{"formula": "AgMg2InSe4 (silver magnesium indium selenide)", "sg": "Cm", "case": "(110) facet, Ag termination above Se, from the bulk band edges", "xc": "HSE06", "electron affinity [eV]": 4.50}
{"formula": "Cr3Si-type PtTi3(100) slab", "case": "Ti termination above Ti2Pt", "xc": "r2SCAN", "work function [eV]": 3.40}
{"formula": "NdCu4Al8", "sg": "I4/mmm", "case": "(110) surface, ending in half a plane of NdCu2 over 2 Al", "xc": "r2SCAN", "outer atoms move out from slab middle (Cu) [Å]": -0.36, "outer atoms move out from slab middle (Nd) [Å]": -0.07}
{"formula": "PtCdGeO5", "sg": "C2/c", "case": "cobalt incorporated on the platinum sublattice", "xc": "r2SCAN with HSE06 band edges", "zero phonon line (electron capture at charge 0) [eV]": 1.30, "relaxation energy (electron capture at charge 0) [eV]": 0.61, "mean phonon energy (electron capture at charge 0) [meV]": 64, "lower bound on the Huang Rhys factor (electron capture at charge 0)": 9.6, "classical barrier to nonradiative capture (electron capture at charge 0) [eV]": 0.20, "emission peak if radiative (electron capture at charge 0) [eV]": 0.69}
{"formula": "CaYAuSe3 (calcium yttrium gold selenide)", "sg": "P21/m", "case": "yttrium-site vacancy", "xc": "r2SCAN with HSE06 band edges", "remark": "further charges may be stable", "unpaired electrons (charge -2)": 1, "unpaired electrons (charge -3)": 0.00}
{"formula": "Cd0.114Mg0.886Se", "sg": "F-43m", "case": "random alloy", "xc": "HSE06", "theoretical band gap with spin-orbit coupling [eV]": 3.21, "theoretical gap bowing [eV]": 0.95}
{"formula": "M'-TaLuO4", "case": "nitrogen incorporated on the oxygen sublattice, 4g site at (0.27, 0.43, -0.0)", "xc": "r2SCAN with HSE06 band edges", "remark": "further charges may be stable", "transition level above valence band (+3/+2) [eV]": 1.56, "transition level below conduction band (+3/+2) [eV]": 4.19, "transition level above valence band (+2/0) [eV]": 1.82, "transition level below conduction band (+2/0) [eV]": 3.93, "transition level above valence band (0/-1) [eV]": 1.90, "transition level below conduction band (0/-1) [eV]": 3.85}
{"formula": "Sn0.762Nb0.238Se2", "sg": "P-3m1", "case": "random alloy", "xc": "r2SCAN+rVV10", "formation energy [eV/atom]": -0.54}
{"formula": "ZnH2Se2O8(001) slab", "sg": "P21/c", "case": "O termination above H, O (out of SeO), Se (out of SeO), O and O", "xc": "r2SCAN", "surface energy [J/m2]": 0.30}
{"formula": "cuprite Cu2O", "case": "pair made of a copper-site vacancy and hydrogen in an interstitial position", "xc": "HSE06", "remark": "shallow levels aren't counted", "only stable charge [e]": 0}
{"formula": "CaAlTaO5", "sg": "C2/c", "case": "La on Ca's site, in the growth that favours it most", "xc": "r2SCAN with HSE06 band edges", "remark": "further charges may be stable", "formation energy with Fermi level in mid gap [eV]": -1.41}
{"formula": "Ba-Ni-Pd compound Ba6NiPd", "sg": "P-31c", "case": "(10-10) facet, half a plane of Ba4Ni2 termination above Ba4Pd", "xc": "r2SCAN", "surface energy [J/m2]": 0.42}
{"formula": "W3B2", "sg": "P4/mbm", "case": "(100) surface, ending in W over B", "xc": "r2SCAN", "work function [eV]": 4.71}
{"formula": "YRu2Ge2 (yttrium ruthenium germanide)", "sg": "I4/mmm", "case": "neutral germanium-site vacancy, Ge-rich", "xc": "r2SCAN", "unrelaxed formation energy [eV]": 4.65, "change of net moment [μB]": 0.0}
{"formula": "PtOF2", "sg": "Pca21", "case": "carbon incorporated on the oxygen sublattice, atomic chemical potentials pinned by the products of host decomposition", "xc": "r2SCAN+rVV10 with HSE06 band edges", "remark": "further charges may be stable", "formation energy with Fermi level in mid gap [eV]": 4.39}
{"formula": "BaMoO3", "sg": "C2221", "case": "(001) surface, ending in Mo over BaO3, from the bulk band edges", "xc": "r2SCAN+U", "electron affinity [eV]": 3.56}